Simulation summary

SiTc in P6̄m2, No. 187; DFT (r2SCAN); magnetic moment 0.00 Bohr magnetons per atom